DFT results

Task: estimate the LAK on r²SCAN geometries result for the 24 Zn atoms in InGaZnO$_4$ (amorphous, low density, 5.24 g/cm³) (defect-free, melt-quenched sample 5) (remark: such values missed their lab check; a learned potential made the glass).
Answer: mean size of the quadrupole coupling C_Q of ⁶⁷Zn (over all) 23.3 MHz, mean size of the quadrupole coupling C_Q of ⁶⁷Zn (over the 18 bonded to 4 O) 21.2 MHz and mean size of the quadrupole coupling C_Q of ⁶⁷Zn (over the 4 bonded to 5 O) 17.3 MHz